## F–S pair (neutral atoms, isolated), lowest electronic state found, head-on collision, by centre-of-mass energy
scalar-relativistic CCSD(T) results
remark: not checked against measurements
turning-point distance for a collision energy of 1000 eV: 0.3431 Å
turning-point distance for a collision energy of 3000 eV: 0.2103 Å